Computed values

1. LuOCl (Pmmn): rev-vdW-DF2 theoretical density 5.99 g/cm^3, energy relative to competing phases 60 meV per atom
2. Heusler Ni2FeAl: r2SCAN theoretical density 7.17 g/cm^3, energy relative to competing phases 47 meV per atom, cohesive energy per atom 4.74 eV/atom, DOS(E_F) 0.96 per eV per atom